Computed values

With r²SCAN-D4//ωB97X-D3(BJ), we obtain for gaseous Mo(CO)(CNMe) (name: carbonyl(methyl isocyanide)molybdenum) (remark: not checked against measurements) a first VDE of the corresponding monoanion of 1.55 eV.
Calculations on P_Be in wurtzite beryllium oxide (charge state +3) with DFT (PBEsol) (remark: from a small supercell, whose images affect the defect strongly; the force constants are rough) yield a stretching force constant between phosphorus and each of its 4 nearest oxygen atoms of 28.5 eV/Å².
With r²SCAN+rVV10, we obtain for a C atom (bonded to O and 2 C; one of 2 alike) of intact adsorbed acetylacetone (enol) on dried amorphous SiO2, with strained, exposed Si and 1.4 free OH per nm² (coverage 0.69 per nm²) (remark: one small patch, and a learned potential made the glass; the surface is metastable, as it has a lower form; at best metastable, as a reacted form is lower) a C–O bond length of 1.30 Å, a smallest bond length d(C–C) of 1.39 Å, a max. C-C bond distance of 1.48 Å and a vertical offset Δz from the highest non-H atom of the pre-adsorption surface of 0.4 Å.
Calculations on the transition state of the gas-phase ligand exchange MoCp2Cl2 + AlH3 → MoHCp2Cl + AlH2Cl (reaction path with 2S+1 = 1) with ωB97X-D3(BJ) yield a magnitude of ν_imag of 582 cm^-1, a length of the additional Mo-Al bond between the two reactants of 3.59 Å, a bond order (Mayer) of the additional Mo···Al bonding interaction between the reactants of 0.14 and a sum of Hirshfeld atomic charges Σq over the fragment from reactant 1 of 0.36 e.
Calculations on As2 Ir2 La1 [P4/nmm] (after r2SCAN structural relaxation) with LAK + Boltzmann transport with a constant mean free path (remark: the same calculation in r2SCAN missed its lab check) yield an apparent carrier conc. n_Hall at 295 K (from magnitude of avg. R_H) of 2.04 ×10²² cm⁻³ and a μ_H/λ at 295 K (mean free path λ in nm) of 1.46 cm² V⁻¹ s⁻¹.
With hybrid DFT (HSE06), we obtain for Ni on Zr's site in ZrO2 [P42/nmc] (remark: less sure for a partly filled d or f shell; the host's gap may be too narrow; this method missed its lab check) a (2-/3-) charge transition level above the VBM of 5.03 eV, a (2-/3-) charge transition level below the CBM of 0.71 eV, a (3-/4-) charge transition level above the VBM of 5.37 eV and a (3-/4-) charge transition level below the CBM of 0.37 eV.
Calculations on the gas-phase reaction GeH3(hmds) → GeH3 + hmds (hmds: bis(trimethylsilyl)amido) with ωB97M-V//PBE0-D3(BJ) (remark: not checked against measurements) yield a BDE_298 of 368.3 kJ/mol, a reaction free energy at 298 K and 1 bar of 312 kJ/mol, a reaction free energy at 500 K and 1 bar of 273 kJ/mol and a reaction free energy at 700 K and 1 bar of 235 kJ/mol.
Calculations on CNH on the Si-terminated (111) surface of CoSi2 with optB88-vdW//rev-vdW-DF2 (remark: the same calculation in rev-vdW-DF2 missed its lab check) yield an energy of formation from CH4(g), NH3(g) and H2(g) of 2.12 eV.
With DD-PBE0, we obtain for N_O in a-InGaZnO4 (oxygen position formerly bound to one gallium (1.91 Å) and three indium atoms (2.14, 2.26, 2.33 Å)) (remark: a learned potential made the glass; not checked against measurements, and a related check on crystals missed; a single hole may be bound too weakly; one site in one model) a (+/0) charge transition level below the CBM of 1.82 eV, a (0/-) charge transition level below the CBM of 1.32 eV, a (+/0) charge transition level above the VBM of 1.61 eV and a (0/-) charge transition level above the VBM of 2.11 eV.
With r²SCAN+rVV10//rev-vdW-DF2, we obtain for the surface step NH3* + Cl* → NH2* + HCl* on the (110) face of tungsten (remark: the same calculation in rev-vdW-DF2 missed its lab check; only an estimate, as no saddle converged) a transition-state energy relative to the separately adsorbed reactants of 1.92 eV.
Calculations on interstitial Cu in MgAl2O4 spinel [Fd-3m] with DD-RSH-CAM yield a r_min(Cu–O), charge state q = +3 of 1.88 Å, a r_min(Cu–O), charge state q = +2 of 1.89 Å, a r_min(Cu–O), charge state q = +1 of 1.87 Å and a r_min(Cu–O), charge state q = -1 of 1.93 Å.
Calculations on the reaction Ga* + 3 F* + 2 HCl(g) → GaFCl2(g) + 2 HF(g) at the added Ga atom (originally bonded to 6 F) on GaF3(01-12) plus one GaF3 unit (surface area of 2.01 nm² per cell) with HSE06-D3(BJ)//r²SCAN+rVV10 (remark: r2SCAN+rVV10 missed its lab check on which materials etch) yield an overall reaction energy, normalised to the number of atoms removed of 1.57 eV.
Calculations on a free-standing 1.23 nm diameter [100] nanowire of iridium [Fm-3m] (32 atoms per period) with DFT (r2SCAN) yield a mean change in bond length after relaxation, relative to the as-cut structure of -1.7 % and a maximum internuclear distance across the wire of 10.9 Å.
Calculations on a free pair of neutral phosphorus and indium atoms (zero of energy at infinitely separated atoms, lowest electronic state obtained) with scalar-relativistic LDA (remark: not checked against measurements) yield an E_int at R = 2 Å of -1.368 eV and an E_int at R = 2.2 Å of -2.286 eV.
Calculations on CCHCHCHCC(ads) on Mo(111) with rev-vdW-DF2 yield a shortest adsorbate-to-substrate C–Mo bond distance of 2.08 Å, a longest C-C bond length in the adsorbate of 1.45 Å and a length of the longest C-H bond within the adsorbed species of 1.10 Å.
With DFT (r2SCAN), we obtain for polar o-ZrO2 with 6.25% of the cations replaced by Bi and 1.56% of the O sites left vacant as compensation (zero pressure, one Zr30Bi2O63 SQS) (remark: not checked against measurements) an a-axis lattice parameter of 5.320 Å, a lattice constant b of 5.089 Å and a unit-cell parameter c of 5.130 Å.
With binary-encounter-Bethe (BEB) theory on Hartree-Fock orbitals with an ωB97M-V threshold, we obtain for gaseous PO(OMe) (name: methoxooxophosphorus) (remark: not checked against measurements) a maximum total electron-impact ionization cross section of 8.05 Å² and an electron energy at the peak of the ionisation cross section of 86 eV.
Calculations on an In atom (bonded to 5 O at 2.07 to 2.26 Å) in amorphous In-Ga-Zn oxide (In:Ga:Zn = 3:1:2) (defect-free, quenched sample 4) with HSE06 on r²SCAN geometries (remark: such values missed their lab check, which had only other elements; a learned potential made the glass) yield a ¹¹⁵In NMR quadrupolar coupling parameter C_Q of 349 MHz.
Calculations on H_O in a-GaZnO (Ga:Zn = 5:1) (total charge 0, r(H–Ga)₁ = 1.59 Å, r(H–Ga)₂ = 1.86 Å, r(H···O) = 2.35 Å to the nearest O) with DFT (r2SCAN) (remark: a learned potential made the glass) yield a H Bader charge of -0.47 e.
With PBE0-D3(BJ)/SMD//B3LYP-D4, we obtain for the aqueous oxidation of the Si-H bond of Si(OSiH3)3-H (a cluster model of silicon's native oxide) by H2O2 with F⁻ (1 mol dm⁻³ preassociated etchant, 3 further water molecules treated explicitly, oxidation in more than one elementary step) (remark: this method missed its lab check) a Gibbs energy of activation at 25 °C taken as the largest increase from the reactants or any preceding minimum of 89.3 kJ/mol and a log10 of the Eyring rate constant per bond (s⁻¹) at 25 °C and 1 M preassociated etchant of -2.8.
Calculations on gaseous WO2(OiPr) (name: isopropoxodioxotungsten) with ωB97M-V//ωB97X-D3(BJ) (remark: not checked against measurements) yield an adiabatic electron affinity (EA_a) of 2.08 eV.
With r²SCAN-D4//PBE0-D3(BJ), we obtain for the gas-phase reaction Ti(OEt)4 → Ti(OH)(OEt)3 + C2H4 (remark: not checked against measurements) an enthalpy of reaction at 298 K of 69.0 kJ/mol.
With ωB97M-V//ωB97X-D3(BJ), we obtain for the gas-phase electron-impact dissociative ionization e + In(CF3)3 → In(CF3)2⁺ + CF3 + 2e (remark: not checked against measurements) a 0 K thermochemical limit for the reaction of 10.18 eV.
With DFT (r2SCAN), we obtain for a Zn atom (bonded to 5 O; 2.67 Å from the defect) at interstitial H (charge +1; as a hydroxyl; nearest metals Zn at 2.4 Å, Zn at 2.5 Å, Zn at 2.6 Å, Zn at 2.6 Å and Zn at 2.7 Å) in amorphous oxide of In and Zn in the atomic ratio 1:5 (remark: such values missed their lab check; a learned potential made the glass; includes a lasting rearrangement of the glass) a ⁶⁷Zn C_Q of 13.4 MHz and an asymmetry parameter of the nuclear quadrupole interaction of 0.49.